When Fe4Co5Zn3O16 (P-4m2, tetragonal) is calculated with r²SCAN, the net spin moment is 0.6 μB/atom.